First-principles data

[GGA-PBEsol] Cu6Zn5Al in C2/m: density of states within about 0.4 eV of the Fermi level = 0.229 states/eV per atom